Calculated properties

With HSE06 hybrid DFT, we obtain for SnAgLu (P31m) a density of states within about 0.4 eV of the Fermi level of 0.122 states/eV per atom.
With r2SCAN meta-GGA, we obtain for the v_N⁰ defect in SnHf₃N₂ (P6₃/mmc) (36-site supercell, all Δμ = 0 relative to the elemental phases) (remark: doubtful) a defect formation energy of 3.60 eV.
With HSE06 hybrid DFT, we obtain for Mo₃S₃Br (R3̄) a density of states within about 0.4 eV of the Fermi level of 0.427 states/eV per atom.
With DFT-LDA, we obtain for Cs4Mg2Cd2Sb3As (Fmm2) an energy of formation of -0.63 eV per atom.
Calculations on Pb substituting for Sc (site 1 of 3) in ScInN2 (P3m1) (1 in 9) with HSE06 hybrid DFT yield a calculated widest gap near the Fermi level of 1.033 eV, a calculated gap between filled and empty levels of 0.326 eV, a net spin moment of the cell of 0.990 μB and a largest spin moment on one atom of 0.153 μB.
Calculations on the (0001) surface of Cu₃Ni₂Mg (R3̄m) (12.5-Å-thick slab) with HSE06 hybrid DFT yield a work function of 3.99 eV.
Calculations on CoFe₂Sr₃O₉ (P3̄m1) with HSE06 hybrid DFT (remark: doubtful: the cells may be in different spin or electronic states, so their differences needn't come from the stated change) yield a density of states within about 0.4 eV of the Fermi level of 0.078 states/eV per atom, a spin polarisation near the Fermi level of 84.95 % and a largest spin moment on one atom of 3.461 μB.
With SevenNet-0 (machine-learned potential), we obtain for the Cr_Ti⁰ defect (site 2 of 2) in CrVTi₄N₆ (C2/m) (24-site supercell, all Δμ = 0 relative to the elemental phases) a defect formation energy of 2.17 eV.